Simulation summary

crystal & space group & case & experimental value & functional & result \\
\hline
BGaSb₂ & R3m & (112̄0) surface, d_slab = 4.0 Å & - & GGA-PBEsol & IP 5.03 eV \\
IrMoO₅ & Pm & - & - & GGA-PBEsol & calculated bandgap energy 0.00 eV \\
ClGePSn & R3m & (112̄0) surface, d_slab = 3.9 Å & - & GGA-PBE & calculated bandgap energy 0.67 eV \\
tetragonal O₂Zr & - & (100) surface, d_slab = 9.0 Å & bulk O2Zr (tetragonal, P42/nmc): band gap = 5.8 eV & BLYP & calculated bandgap energy 2.88 eV \\